DFT results

Compound  Space group  Method  Saturation magnetization [T]
NbCe3O4S3  Pbam  r²SCAN  0.18